First-principles data

DFT-PBEsol run on PdNiSi2 [P4mm, no. 99], under 1.5 GPa finished: softest optical mode frequency at q = 0 (negative if unstable) = 155.6 cm^-1
DFT-PBE run on Si3GeSn2 [I-4m2, no. 119], under 1 GPa finished: softest optical mode frequency at q = 0 (negative if unstable) = 63.52 cm^-1
DFT-PBE run on TaAsBr, sheet finished: softest optical mode frequency at q = 0 (negative if unstable) = 100.4 cm^-1
DFT-r2SCAN run on CdCuO2 [P-4m2, no. 115] (remark: doubtful: it includes the strain energy of another functional's geometry) finished: ΔHf = -0.92 eV per atom
DFT-PBEsol run on Hf2ZrTiN4 [C2/m, no. 12], [001], [010] shear strain component = +3% finished: mean density of states in a window of roughly ±0.2 eV centred on EF = 0.356 states/eV per atom, energy difference ΔE with respect to the unstrained lattice = 5.361 meV/atom, shear stress component = 5.179 GPa
DFT-PBEsol run on YScIn2N4 [Cmmm, no. 65] (remark: doubtful: the gap is so narrow that the bands may be crossed or inverted) finished: theoretical band gap Eg = 0.09 eV
optB88-vdW run on Ge9Si2C5 [Pm], at 12 GPa finished: volume = 14.2 A^3/atom
DFT-r2SCAN run on Mn3Pt [P63/mmc, no. 194], uniaxial strain ∥ [1-100]: +3% (remark: doubtful: it includes the strain energy of another functional's geometry) finished: energy difference ΔE with respect to the unstrained lattice = 1.165 meV/atom
DFT-r2SCAN run on Na3ScF6 [Fm-3m, no. 225], in the Na3AlF6 lattice finished: theoretical smallest direct gap = 7.217 eV
EAM (force field) run on CuZr2 [I4/mmm, no. 139] (remark: doubtful: it relaxed to a cell whose proportions differ from the given one's by over 8%; without LO-TO splitting) finished: highest-frequency Γ mode without LO–TO splitting = 219 cm^-1
DFT-PBE run on Hf2RuNi [P4/mmm, no. 123], (001) biaxial strain, ε∥ = +2%, ε⊥ = 0 (remark: doubtful) finished: energy difference ΔE with respect to the unstrained lattice = 16.68 meV/atom
PBE+D3(BJ) run on In2AlGaSSe3 [P3m1, no. 156], uniaxial strain ∥ [1-100]: -1.6% finished: electron effective mass = 0.15 mₑ
MACE-MPA-0 (machine-learned potential) run on AlB2PAs2 [P3m1, no. 156] finished: C44 = 38.43 GPa, Poisson's ratio (Voigt–Reuss–Hill average) = 0.278, empirically estimated Vickers hardness = 6.855 GPa, longitudinal sound velocity vl (polycrystalline) = 6.094 km/s, shear sound speed (polycrystalline) = 3.377 km/s, Debye temperature ΘD from the average sound velocity = 444.9 K
DFT-r2SCAN run on Ge3HfSn2O9 [P4mm], on the lattice of Ge3HfTi2O9 finished: harmonic average of the effective mass of holes over crystal directions = 0.877 mₑ
HSE06@PBE run on GeSb2Se4, isolated sheet (remark: doubtful: the step to a band edge, which was taken from another method's bands, may not hold here) finished: ionisation energy = 5.78 eV
DFT-PBEsol run on HfZrO4 [Pmmn, no. 59], uniaxial strain ∥ [010]: +1% finished: volume = 11.0 A^3/atom
DFT-PBEsol run on W3MoSi8 [C2/m, no. 12], uniaxial strain ∥ [010]: +1.5% finished: lattice parameter along the a axis = 12.35 angstrom, b lattice parameter = 3.248 angstrom, unit-cell edge length c = 8.430 angstrom, theoretical density = 8.951 g/cm3, mean NN distance = 2.588 angstrom, smallest first-neighbour distance of silicon = 2.573 angstrom
GFN1-xTB (tight binding) run on Al2PAs [R3m], on the lattice of Ga2PAs (remark: without LO-TO splitting) finished: highest-frequency Γ mode without LO–TO splitting = 343 cm^-1
MACE-MPA-0 (machine-learned potential) run on HfTi5C2N2 [C2, no. 5] finished: bulk modulus B = 204 GPa
PET-OMat-S (machine-learned potential) run on Ta2WMoC4 [Amm2], -1.5% biaxial strain in the (010) plane finished: volume = 10.7 A^3/atom
PET-OMat-S (machine-learned potential) run on IrCo7 [Fmmm, no. 69] finished: ΔHf = 0.03 eV per atom
DFT (LDA) run on Zr6FeTe2 [P-62m, no. 189], [0001], [11-20] shear strain component = +2.25% finished: theoretical band gap Eg = 0.00 eV
PET-OMat-S (machine-learned potential) run on Pt2Al9 [P21/c] finished: bulk modulus B = 110 GPa
DFT (LDA) run on GeS [R3m, no. 160] finished: softest optical mode frequency at q = 0 (negative if unstable) = 105.5 cm^-1
DFT (LDA) run on Pb2ZrSnO6 [R3m, no. 160] finished: electron effective mass = 0.34 mₑ
PET-OMAD-S+D3(BJ) (machine-learned potential) run on Cd5Se2Te3 [I-4m2] finished: softest optical mode frequency at q = 0 (negative if unstable) = 26.26 cm^-1
MACE-MPA-0 (machine-learned potential) run on hexagonal MnNiGe, uniaxial strain ∥ [1-100]: +3% finished: volume = 13.1 A^3/atom
DFT-PBE run on MnBr2, isolated sheet (remark: not the ground state) finished: ionisation energy = 5.83 eV
SevenNet-l3i5 (machine-learned potential) run on CsO [Immm, no. 71], in the RbO lattice finished: softest optical mode frequency at q = 0 (negative if unstable) = 79.83 cm^-1
DFT-PBEsol run on alpha-Ag3VO4, +1.5% biaxial strain parallel to (001) finished: electron effective mass = 1.34 mₑ
PBE+D3 run on Li2AuGe [F-43m, no. 216] finished: mean density of states in a window of roughly ±0.2 eV centred on EF = 0.252 states/eV per atom, mean magnitude of the group velocity on the Fermi surface = 9.928 10⁵ m/s, intraband plasma frequency ωp (isotropic average) = 6.848 eV, ρ0λ averaged over transport directions = 10.78 10⁻¹⁶ Ω m²
DFT-PBE run on La2Ni2I [P-6m2, no. 187], -0.75% biaxial strain parallel to (11-20) finished: theoretical band gap Eg = 0.00 eV